First-principles data

HSE06 gives the (1 0 1) surface of magnesium gallium telluride MgGa2Te4 (I-42m) (t_film = 21.4 Å) a mean distance to the closest neighbouring atom of 2.631 Å, a separation of the film's two opposite outermost atomic planes of 20.53 Å and a minimum nearest-neighbour distance of 2.493 Å.
r2SCAN predicts that the (10-10) surface of Cu-Al compound Cu2Al (P-3m1) (t_film = 10.7 Å) has a mean distance to the closest neighbouring atom of 2.464 Å, a separation of the film's two opposite outermost atomic planes of 9.273 Å and a minimum nearest-neighbour distance of 2.395 Å.
PBEsol predicts that the (1 1 0) surface of barium boride BaB6 (Pm-3m) (t_film = 9.0 Å) has a mean distance to the closest neighbouring atom of 1.887 Å, a separation of the film's two opposite outermost atomic planes of 7.632 Å and a minimum nearest-neighbour distance of 1.597 Å.
PBEsol gives the (110) surface of VRhSb (F-43m) (10.6 Å film) a mean distance to the closest neighbouring atom of 2.496 Å, a separation of the film's two opposite outermost atomic planes of 8.939 Å and a minimum nearest-neighbour distance of 2.289 Å.